DFT results

With LAK on r2SCAN geometries, we obtain for an O atom (bonded to 3 In and 1 Zn; to 3 In without the defect; 3.54 Å from the defect) at interstitial H (charge -1; as a hydroxyl; nearest metals Ga at 2.4 Å, In at 2.6 Å, In at 2.7 Å, Ga at 2.7 Å and Ga at 2.9 Å) in reduced-density amorphous InGaZnO4 (ρ = 5.53 g cm⁻³) (remark: such values missed their lab check; a learned potential made the glass; metals trap two of the electrons, and in HSE06 such forms are almost never as stable as charge +1) a C_Q(¹⁷O) of 3.05 MHz.